First-principles data

When Zn$_3$STe$_2$ (P3m1) is calculated with r2SCAN+rVV10, the calculated lowest direct band-gap energy E$_{dir}$ is 0.817 eV.
When BaAu$_2$Al$_3$ (P6/mmm) is calculated with LDA, the ΔE$_f$ is -0.58 eV per atom.